Simulation summary

Crystal & Symmetry & System & experiment & Theory & Calculated E_gap [eV] \\
\hline
tetragonal CdO (cadmium monoxide) & #129 & fixed SnO cell & unstrained CdO (phase not stated): band gap = 0.84 eV (indirect) & HSEsol & 0.0 \\